r²SCAN predicts that interstitial H near the interface of amorphous SiO2 on amorphous InGaZnO4 (model 2) (2.0 Å into the amorphous SiO2 from interface 2, bonded to 1 O at charge +1, bonded to 1 Ga + 1 In at charge -1, Fermi level at the VBM of amorphous InGaZnO4, against H2 molecules) (remark: one site in one model; its depth differs with its charge; not checked against measurements) has an E$_f$ (q = -1) of 2.66 eV.